First-principles data

| crystal | system | theory | remark | result |
|---|---|---|---|---|
| α-cristobalite SiO2(101) with 4.9 single silanols per nm² | band of the torsion of OH bonded to Si (one mode per cell) at the reacting site before the step Hf-O-H* + ZnEt2 → Hf-O-ZnEt* + C2H6 (earlier: HfCl4 binds at O-H and loses Cl as HCl, then H2O replaces the grafted group's Cl with OH, releasing HCl (three times)), 1.6 nm² cell | r2SCAN+rVV10 | not checked against measurements | infrared intensity per cell for polarization perpendicular to the surface 23 km/mol |
| Si(100)-(2×1), with one H on each dimer atom | band of the bend of CH bonded to two C and Hf (the 5th highest in wavenumber of 6 such; 6 modes per cell) at the reacting site after the step Si-H* + Hf(MeCp)2Me(OMe) → Si-Hf(MeCp)2(OMe)* + CH4, 1.2 nm² cell | PBEsol | not checked against measurements; the product may have lower forms; rough, from few k-points | integrated IR absorption intensity per cell, summed over both in-plane polarisations 340 km/mol |
| surface-hydroxylated α-Al₂O₃(0001) with bridge-bonded OH at an areal density of 15.3 nm⁻² | band of the Al-O stretch of OH bonded to two Al (mixed with the symmetric Mo-F stretch of F bonded to Mo; 3 modes per cell) at the reacting site after the step O-H* + MoF6 → O-MoF5* + HF, 1.4 nm² cell | rev-vdW-DF2 | not checked against measurements; the product may have lower forms; less sure, as it couples to atoms that were held | infrared intensity per cell for polarization perpendicular to the surface 21 km/mol |
| hydroxylated m-HfO₂(1̄11) surface (OH coverage: 2.3 nm⁻² terminal, 2.3 nm⁻² bridging) | band of the O-H stretch of hydrogen-bonded OH bonded to two Hf (3 modes per cell) at the reacting site before the step O-H* + TiCl4 → O-TiCl3* + HCl, 1.3 nm² cell | rev-vdW-DF2 | not checked against measurements | infrared intensity per cell for polarization perpendicular to the surface 110 km/mol |
| β-Si₃N₄(0001) functionalized with NH₂ at 6.0/nm² and NH at 6.0/nm² | band of the antisymmetric deformation of CH3 bonded to C (mixed with the bend of CH bonded to two C and Ru; 3 modes per cell) at the reacting site after the step N-H* + Ru(EtCp)(dmpd) → N-Ru(EtCp)* + Hdmpd (dmpd = 2,4-dimethylpentadienyl), 1.5 nm² cell | PBEsol | not checked against measurements; the product may have lower forms | infrared intensity per cell for polarization perpendicular to the surface 7.3 km/mol |
| uncovered (110) face of molybdenum | band of the C-H stretch of CH3 bonded to Ga and Mo (the lower in wavenumber of 2 such; one mode per cell) at the reacting site after the step GaMe3 → GaMe2* + Me*, 1.1 nm² cell | r2SCAN+rVV10 | not checked against measurements; the product may have lower forms | infrared intensity per cell for polarization perpendicular to the surface 0.7 km/mol |
| uncovered (0001) face of ruthenium | band of the scissor of NH2 bonded to two Ru (2 modes per cell) at the reacting site after the step N2H4 → NH2* + NH2* (N2H4 dissociates at its N-N bond), 1.0 nm² cell | r2SCAN+rVV10 | not checked against measurements; the product may have lower forms | infrared intensity per cell for polarization perpendicular to the surface 55 km/mol |
| amorphous InGaZnO4 with 6.9 OH per nm² | band of the Ga-O stretch of O bonded to Ga and Ti (mixed with the Ti-O stretch of OH bonded to Ga and Ti; Ti-Cl stretch of Cl bonded to Ti; one mode per cell) at the reacting site after the step O-H* + TiCl4 → O-TiCl3* + HCl, 1.2 nm² cell | rev-vdW-DF2 | not checked against measurements; one small patch, and a learned potential made the glass; the product may have lower forms | infrared intensity per cell for polarization perpendicular to the surface 4.2 km/mol |